First-principles data

Formula; Space group; Case; Theory; Mean nearest-neighbour (NN) spacing [Å]; Shortest In nearest-neighbour distance [Å]; Longest In–X distance (X = first-shell neighbor) [Å]
ScInAl2N4; I-4; +2% biaxial strain in (001), no Poisson relaxation; DFT (PBE); 1.999; 2.217; 2.217